Simulation summary

Compound	Symmetry	Method	Static index of refraction (electronic only)	Optical dielectric constant	n at 589 nm	Static electronic birefringence	Birefringence at 589 nm	Direct absorption onset at α = 1 μm⁻¹ [eV]
CdZnO2	Cmc21	r2SCAN shifted to the HSE06 gap	2.21	4.90	2.28	0.031	0.156	1.43